First-principles data

We ran r2SCAN meta-GGA on Co at the (11-21)[1-100] symmetric tilt grain boundary in hcp Ru (substituting for Ru, 4.77 solute atoms per nm²) (remark: the functionals differ on the solute's moment) and found that its magnetic moment of the Co solute is 1.80 μB.